First-principles data

Sn2ZnSr (space group P2_1/m, no. 11) by DFT-r2SCAN => unscreened free-electron (Drude) plasma energy 4.49 eV, lowest unscreened intraband plasma energy over electric-field directions 2.54 eV, lowest bulk plasmon energy 12.01 eV, solar-weighted absorptance of an optically thick sample 45 %, luminous transmittance of a 10 nm thick film 24 %, hyperbolic window width 0.32 eV